Calculated properties

When the band of the Si-O stretch of OH bonded to Si (mixed with the bend of OH bonded to Si; motion of the slab's own bonds; the higher in wavenumber of 2 such; 2 modes per cell) at the reacting site after the step Hf-O-H* + SiMe3(NMe2) → Hf-O-SiMe3* + HNMe2 (earlier: HfCl4 binds at O-H and loses Cl as HCl, then H2O replaces the grafted group's Cl with OH, releasing HCl (three times)) on α-cristobalite SiO2(101) with 4.9 single silanols per nm² (1.6 nm² cell) is calculated with DFT (PBEsol) (remark: not checked against measurements; another conformer than in r2SCAN+rVV10; a dipole slope is far from the other methods'; the product may have lower forms; rough, from few k-points), the infrared intensity (per cell, summed over both in-plane directions) is 160 km/mol.

When C on O's site next to Y on Hf's site in HfO2 [Pca21] (charge 0, spin 1/2, on the O site with 4 Hf at a mean 2.18 Å, about C1 symmetry, nucleus: Hf with 7 O at 1.99 to 2.26 Å, 4.54 Å from the atom with the most spin) is calculated with PBEsol on HSE06 geometries (remark: the electron may be partly the host's own), the net spin on the atom (in its Voronoi cell) is 0.005 electrons.

We ran hybrid DFT (HSE06) on O interstitial near the o-Hf0.5Zr0.5O2(100)/a-SiO2 interface (0.4 Å into the orthorhombic Hf0.5Zr0.5O2 from interface 2, bonded to 1 Hf + 1 Si + 1 Zr at charge +2, bonded to 1 Hf + 1 Si + 1 Zr at charge -2) (remark: one site in one model; its rebonding leaves an atom further out short of a bond; the defect moves or rebonds away from this site; its depth differs with its charge; this method missed its lab check) and found that its effective correlation energy U (charge +1) is 0.28 eV.

When an O atom (bonded to 2 In and 1 Ga; 3.75 Å from the defect) at interstitial H (charge -1; as a hydroxyl; nearest metals Zn at 2.6 Å, Ga at 2.7 Å, In at 2.7 Å, In at 2.7 Å and Zn at 3.1 Å) in amorphous indium gallium zinc oxide with an atomic ratio of In:Ga:Zn = 2:1:1 is calculated with HSE06 on r2SCAN geometries (remark: such values missed their lab check; a learned potential made the glass; it may ionize in a larger cell; metals trap two of the electrons, and in HSE06 such forms are almost never as stable as charge +1), the quadrupole coupling C_Q of ¹⁷O is 5.21 MHz.

When a substitutional magnesium impurity at the silicon site adjacent to a substitutional titanium impurity at the silicon site in beta-Si3N4 (net spin 1 μB at charge +1 and 0 μB at charge 0) is calculated with DFT (r2SCAN) (remark: the spin is unsure; one charge would lose its carrier to a band; depends on the cell's size; such energies were too low in their lab check), the vertical emission energy if radiative (electron capture at charge +1) is 4.82 eV and the vertical photoionization energy (hole release from charge +1) is 0.16 eV.

When interstitial hydrogen in amorphous indium aluminum zinc oxide (In:Al:Zn = 3:1:2) (154-atom sample no. 3) is calculated with DD-PBE0 + transition-state theory with r2SCAN prefactors (remark: a learned potential made the glass; the activation energy is too high, to judge by measurements on In-Ga-Zn oxides), the activation energy of the defect's diffusivity (charge +1, 100 to 400 °C) is 1.46 eV and the log10 of the diffusivity's Arrhenius prefactor in cm²/s (charge +1, 100 to 400 °C) is -0.7.

We ran DFT (r2SCAN) on Al substitution for Si at the (111) TB in MnP-type NiSi (one solute atom per 1.14 nm²) (remark: not checked against measurements; the cut leaves faces that lie above the crystal's plain ones) and found that its Rice-Wang change in the work of separation per solute atom (negative if embrittling) (solute at its most stable site on either fracture surface) is -0.30 eV, its change in the work of separation per area (solute at its most stable site on either fracture surface) is -0.04 J/m² and its free-surface segregation energy from a substitutional site in bulk NiSi (negative if bound) (solute at its most stable site on either fracture surface) is -0.22 eV.

We ran rev-vdW-DF2 on the bond-breaking step CH3OH* → CH3O* + hydrogen adatom on ruthenium (0001) with a preadsorbed PF3 density of 2.9 nm⁻² (1.02 nm² cell) (remark: not checked against measurements) and found that its reaction energy (each species adsorbed separately) is -0.54 eV.

We ran hybrid DFT (HSE06) on a substitutional lanthanum impurity at the gallium site in cubic Ga3AlP4 [#215] (an ordered alloy) and found that its only stable charge is 0.00 e.

We ran HSE06 on r2SCAN geometries on the 12 In atoms in amorphous indium gallium oxide with an atomic In:Ga ratio of 1:5 (defect-free, quenched sample 8) (remark: such values missed their lab check, which had only other elements; a learned potential made the glass) and found that its mean size of the quadrupole coupling C_Q of ¹¹⁵In (over all) is 233 MHz, its mean size of the quadrupole coupling C_Q of ¹¹⁵In (over the 5 bonded to 5 O) is 238 MHz and its mean size of the quadrupole coupling C_Q of ¹¹⁵In (over the 6 bonded to 6 O) is 228 MHz.

We ran rev-vdW-DF2//r2SCAN+rVV10 on the reaction Hf* + 4 F* + 3 CH4(g) → Hf vacancy + HfF(CH3)3(g) + 3 HF(g) at a top Hf atom (originally bonded to 6 F) on (-111) surface of HfF4 (1.78 nm² cell) (remark: r2SCAN+rVV10 missed its lab check on which materials etch) and found that its overall reaction energy per atom removed is 9.40 eV.

When H elimination from adsorbed Rh(hfac)(CO)2, Rh(hfac)(CO)2* → Rh(CF3C(O)CC(CF3)O)(CO)2* + H*, on Rh(111) at an O precoverage of 7.6 nm⁻² (1.57 nm² cell, hfac: hexafluoroacetylacetonate) is calculated with RPBE//rev-vdW-DF2 (remark: the layer rearranges into a higher form than its reference, and a lower one may exist; the layer has a lower arrangement that the search missed; the barrier may be too high, as the path starts above the reactants' lowest state; the surface itself rearranges; the search may have missed a lower arrangement of the layer; the reactant is unbound in this method, so this means little), the activation barrier from the adsorbed reactant is 3.36 eV.

When the aqueous cleavage of the Ga-O bond of Ga(OH)2(H2O)-OZn(OH)(H2O)2 (a cluster model of an oxide of In, Ga, Zn or Sn, such as IGZO or ITO) by H2O2 (keeping its O-O bond) (3 further explicit waters, etchant at 1 mol/L, a path on which the metal first binds the new group) is calculated with LC-ωPBE-D3(BJ)/SMD//B3LYP-D4 (remark: this method missed its lab check; includes the metal's uptake of water; the metal may hold too few waters; forms with a further bridge, which can be much lower, were left out), the Gibbs energy of the reactant complex relative to the separated reactants (25 °C) is -6.3 kJ/mol, the Gibbs energy of the first transition state relative to the separated reactants (Ga-O forms and H transfer, 25 °C) is 18.0 kJ/mol, the Gibbs energy of the intermediate relative to the separated reactants (with the bond whole and a new group other than water on the metal, 25 °C) is 11.6 kJ/mol and the Gibbs energy of the second transition state relative to the separated reactants (Ga-O breaks, 25 °C) is 40.2 kJ/mol.

When interstitial B near the interface of HfO2/SiO2 on Si(001) (model 2) (0.0 Å into the amorphous SiO2 from interface 3, the second interface of SiO2 with HfO2, bonded to 2 O at charge +3, bonded to 2 Hf + 1 O at charge -1, Fermi level at the VBM of Si, against α-rhombohedral B) is calculated with DFT (r2SCAN) (remark: one site in one model; includes a wider rearrangement of the stack; the defect moves or rebonds away from this site; not converged with the cell's size; its depth differs with its charge; not checked against measurements), the formation energy (charge +1) is 0.40 eV.

We ran optB88-vdW//rev-vdW-DF2 on RhCl3* ⟶ RhCl2* + Cl* on a 8.2 nm⁻² I-precovered, Si-terminated RhSi(011) surface (MnP type, b < a < c) (1.58 nm² cell) (remark: the same calculation in rev-vdW-DF2 missed its lab check on clean surfaces' barriers; the layer rearranges into a higher form than its reference, and a lower one may exist; the saddle has no imaginary mode on a rigid slab) and found that its activation barrier from the adsorbed reactant is 0.67 eV.

We ran DD-PBE0 on HSE06 geometries on S on Ge's site next to a vacancy of Ge in diamond-cubic Ge [Fd-3m] (at the measured lattice, charge -1, spin 1/2, about Cs symmetry, nucleus: S with 3 Ge at 2.41 Å, part of the defect, 3.84 Å from the atom with the most spin) (remark: probably depends on the cell's size; sensitive to the k-mesh) and found that its quadrupole coupling eQVzz/h of ³³S is 23.8 MHz and its net spin on the atom (in its Voronoi cell) is 0.005 electrons.

We ran G0W0@ωB97X-D3(BJ)//ωB97X-D3(BJ) on gaseous Ge(SH)4 (name: tetrakis(sulfanyl)germane) (remark: not checked against measurements) and found that its binding energy of occupied level 10 (counted from the highest, with levels of like energy grouped) is 22.6 eV and its binding energy of occupied level 11 (counted from the highest, with levels of like energy grouped) is 24.0 eV.

When an In atom (bonded to 6 O; 3.98 Å from the defect) at interstitial H (charge -1; as a hydroxyl; nearest metals In at 2.5 Å, In at 2.5 Å, Ga at 2.5 Å, Ga at 2.6 Å and In at 2.6 Å) in amorphous indium gallium oxide with an atomic In:Ga ratio of 1:2 is calculated with HSE06 on r2SCAN geometries (remark: such values missed their lab check, which had only other elements; a learned potential made the glass; metals trap two of the electrons, and in HSE06 such forms are almost never as stable as charge +1), the quadrupole coupling C_Q of ¹¹⁵In is 289 MHz.

We ran hybrid DFT (HSE06) on a substitutional lanthanum impurity at the hafnium site adjacent to a substitutional nitrogen impurity at the oxygen site in HfZrO4 [#7] (an ordered alloy, in its lowest form at each charge) (remark: not checked against measurements) and found that its transition level above valence band (+2/0) is 1.94 eV, its pressure coefficient of the transition level's height above the valence band (+2/0) is -10 meV/GPa and its pressure coefficient of the transition level's depth below the conduction band (+2/0) is 21 meV/GPa.

When the reaction N2H4* → 2 NH2* on Mo(321) precovered with 1.2 C6H6 per nm² (1.67 nm² cell) is calculated with harmonic transition-state theory on optB88-vdW//rev-vdW-DF2 (remark: the same calculation in rev-vdW-DF2 missed its lab check on clean surfaces' barriers; any barrier to entering the layer is left out; no saddle was found on the path), the log10 of the reaction probability per collision from the gas (300 °C, if the layer doesn't block it) is 0.0.

We ran DFT (r2SCAN) on an In atom (bonded to 5 O; 2.77 Å from the defect) at interstitial H (charge -1; as a hydroxyl; nearest metals Ga at 2.3 Å, In at 2.6 Å, In at 2.8 Å, In at 2.8 Å and Ga at 3.0 Å) in amorphous indium gallium zinc oxide with an atomic ratio of In:Ga:Zn = 3:1:2 (remark: not checked against measurements; a learned potential made the glass; it may ionize in a larger cell; metals trap two of the electrons, and in HSE06 such forms are almost never as stable as charge +1; without the cell's charged background, about 0.2 eV higher per unit of positive charge; with the core hole its sign may differ) and found that its initial-state In 1s binding-energy shift (relative to its element's mean in the defect-free film) is 0.60 eV and its initial-state In 1s binding-energy shift (relative to the same atom without the defect) is -0.06 eV.

When a surface Cu atom (bonded to H and 9 Cu, and to Si of the adsorbate; 0.1 Å above the adsorbate-free surface's top heavy atom) beside the adsorbed product of the step SiH2Cl* → SiH2* + Cl* (earlier: SiH2Cl2 dissociates at its bond to Cl) on clean Cu(111) surface (coverage 1.14 per nm²) is calculated with PBEsol ΔSCF on r2SCAN+rVV10 geometries (remark: its lab check passed, but had no case like this; the product may have lower forms), the core-level Cu 2p3/2 binding energy (from the Fermi level, calibrated to one measured line) is 933.05 eV and the core-level Cu 2p3/2 binding-energy shift (relative to the substrate's own line) is 0.24 eV.

When the gas-phase reaction Ta(SiH3)F4 → Ta(SiH3)F3 + F is calculated with a collision-limit estimate on r2SCAN-D4//PBE0-D3(BJ) (remark: not checked against measurements), the log10 of an upper bound on the high-pressure rate constant in s⁻¹ (200 °C) is -46.9, the log10 of an upper bound on the high-pressure rate constant in s⁻¹ (300 °C) is -35.7 and the log10 of an upper bound on the high-pressure rate constant in s⁻¹ (400 °C) is -27.7.

When substitutional Mg on the Si site at the 90° Shockley partial dislocation in cubic Si [#227] (Burgers vector 1/6⟨112⟩, line along ⟨110⟩, glide plane (111), core structure: glide set, with the single-period reconstruction, one defect per 15.4 Å of line) is calculated with DFT (r2SCAN) (remark: this method missed its lab check), the binding energy to the dislocation (positive if they attract, Fermi level 0.08 eV above the valence band) is 1.55 eV and the binding energy to the dislocation (positive if they attract, Fermi level 0.59 eV above the valence band) is 1.25 eV.